{"compound": "aqueous cleavage of the Si-O bond of Si(OH)2-O in the ring Si(OH)2O(SiH2O)2 (a cluster model of strained SiO2) by water", "system": "3 further explicit waters, in pure water, associative path", "method": "B3LYP-D4/C-PCM", "remark": "this method missed its lab check", "rise in G at 25 °C evaluated between the same two points as the ωB97M-V barrier [kJ mol⁻¹]": 78.4}
{"compound": "zinc-blende Ge0.5Si0.5", "system": "Hf dopant on a Ge site (Hf_Ge), ordered model, neutral, Hf relaxed off the site", "method": "PBEsol (partly with r2SCAN force constants) + T-matrix and Boltzmann transport", "remark": "the same calculation in r2SCAN missed its lab check; rough, as it's largely extrapolated to long waves; from a small supercell, whose images affect the defect strongly; the real, disordered material conducts heat much less well", "phononic thermal conductivity at 300 K with 1 × 10²¹ defects per cubic centimetre [W/m·K]": 10.3}